Simulation summary

compound, symmetry, case, theory, remark, result
amorphous-phase In2O3, -, "O atom (bonded to 3 In; 2.83 Å from the defect) at an O vacancy holding one H (charge +1; as H on metal; the missing O was bonded to 4 In; nearest metals In at 2.1 Å, In at 2.1 Å, In at 2.4 Å, In at 2.5 Å and In at 3.5 Å)", r2SCAN, such values missed their lab check; a learned potential made the glass, quadrupole coupling C_Q of ¹⁷O 4.85 MHz; field-gradient asymmetry η 0.60
rhombohedral LaAlO3, R-3c, "Mg on Al's site next to N on O's site, charge +4, C1 symmetry, further mode above the host's phonon bands: the 2nd highest of 2, largest on an O with 2 Al and 2 La as neighbours", r2SCAN, -, harmonic wavenumber 834 cm-1
freestanding anatase-phase (I41/amd) TiO2 nanosheet with (101) faces and 6 cation layers, -, "2×1 cell, bare, doped with 2 Sc for Ti and 1 O vacancy per 39 Å² cell, dopants in the outermost cation layer", one-shot HSE06 on r²SCAN+rVV10 orbitals and geometries, not checked against measurements, solution energy (taking up bixbyite Sc2O3 and giving off rutile TiO2) 0.879 eV per Sc
HfZrO4, Pc, "Al on Zr's site next to a vacancy of O, polar orthorhombic phase, Hf and Zr in alternate (001) planes, charge 0, spin 1/2, on the O site with 2 Hf and 2 Zr at a mean 2.19 Å, about C1 symmetry, nucleus: Zr with 6 O at 2.04 to 2.24 Å, with the most spin", PBEsol on HSE06 geometries, "hardly checked against measurements for such a metal; much of the isotropic part may be the PAW potential's error; the isotropic part is numerically unsure by about 3 MHz; the orbital term is left out, and may be large; the isotropic part lacks core polarization", isotropic ⁹¹Zr hyperfine coupling a -78.2 MHz
monoclinic HfO2, -, "N-vacancy pair (N_O–V_O), on the O site with 4 Hf neighbours at a mean 2.20 Å and the O site with 3 Hf neighbours at a mean 2.08 Å, net spin 1 μB at charge 0 and 0 μB at charge -1, in a metastable form at charge -1", HSE06, such values missed their lab check, "relaxation energy (charge 0, from the geometry of charge -1) 1.04 eV; Huang Rhys factor (charge 0, from the geometry of charge -1) 34; effective phonon energy (charge 0, along the 0/-1 configuration coordinate) 24 meV; relaxation energy (charge -1, from the geometry of charge 0) 0.96 eV; Huang Rhys factor (charge -1, from the geometry of charge 0) 32; effective phonon energy (charge -1, along the 0/-1 configuration coordinate) 23 meV"
"fluorinated α-phase Al2O3(1-102), 8.2 terminal and 8.2 bridging fluorine atoms per square nanometre", -, "recoil ejection of O from the surface, kick along the outward normal to the O atom, which has 4 O-Al bonds to the surface and lies 2.41 Å below the highest atom, 1.22 nm² cell at 0 K", PBEsol on r²SCAN geometries, not checked against measurements, frozen-atom removal energy (to take neutral O far away with every atom frozen) 10.47 eV
rhombohedral BaTiO3, R3m, La on Ba's site, r²SCAN with HSE06 band edges, a further charge may be stable; this method missed its lab check, highest stable charge 1 e; lowest stable charge 0.00 e
bare TiC(100), -, "ordered monolayer of the thiol C12H26S (R-SH → RS* + ½ H2, R = dodecyl), 4.29 molecules per nm², 2 per cell", rev-vdW-DF2, -, number of gauche bonds in the tails 0 per cell; mean number of bonds to the surface 2.5 per molecule; bond length from the molecule's S to the surface's C 1.81 Å; mean bond length from the molecule's S to the surface's Ti 2.59 Å